Computed values

According to LDA on r²SCAN+rVV10 geometries, an isolated slab with 6 metal-atom layers built from bulk ferroelectric Pca21 HfO2 in the (001) orientation (polar axis [001], (1×2) slab, 2 OH⁻/H⁺ adsorbed on the positive/negative faces and 1 Hf-site Zr per 52 Å² cell, dopants in the first cation layer of the negatively polarized face) (remark: not checked against measurements) has a solution energy (taking up monoclinic ZrO2 and giving off monoclinic HfO2) of -0.144 eV per Zr.